Computed values

* RC for the gas-phase protolysis MoO2F2 + (CH3)2NNH2 → MoO2(CH3N(CH3)NH)F + HF, singlet state: PW6B95-D3(BJ)//ωB97X-D3(BJ) (remark: not checked against measurements) enthalpy relative to the separated reactants at 298 K -100.4 kJ mol⁻¹
* Rh (isolated adatom) on HfO2 (monoclinic, bare (-111) face): r2SCAN+rVV10 nearest-neighbour distance to O at the saddle point for the most facile hop 2.11 Å, h_TS of the easiest hop (zero at the clean surface's outermost atom) 0.79 Å, q_Bader at the saddle point of the easiest hop 0.13 e, abs(μ_spin) on the adatom (Hirshfeld, easiest-hop saddle) 0.96 μ_B
* heterostructure of Al2O3 on 4H-SiC with (0001) substrate orientation, C atom (bonded to 1 F at 1.48 Å and 3 Si at 1.88 to 1.90 Å; bonded to the added F; 1.1 Å into the 4H-SiC from the interface at the C face (000-1) of 4H-SiC) at a C dangling bond (backed by three Si) with added F (charge 0; 0.4 Å into the 4H-SiC from the interface at the C face (000-1) of 4H-SiC) in a stack: PBEsol ΔSCF on HSE06 geometries (remark: atoms' shifts narrowly missed their lab check; one small model of the interface; includes a wider rearrangement of the stack) ΔE_B(C 1s) relative to the mean E_B inside the 4H-SiC without the defect 2.27 eV, initial-state part of ΔE_B(C 1s) w.r.t. the mean E_B of interior sites in 4H-SiC with the defect absent 1.95 eV, C 1s final-state shift with respect to the mean line in the interior of pristine 4H-SiC 0.32 eV
* solid LiMg(hmds)3, molecular crystal, space group P-1, 2 formula units per primitive cell: rev-vdW-DF2 average magnesium–nitrogen bond length 2.078 Å, average lithium–nitrogen bond length 2.008 Å, mean bridged Li-Mg distance 2.645 Å, minimum intermolecular H–H distance 2.07 Å, shortest C···H contact between neighbouring molecules 2.86 Å, minimum intermolecular C–C distance 3.57 Å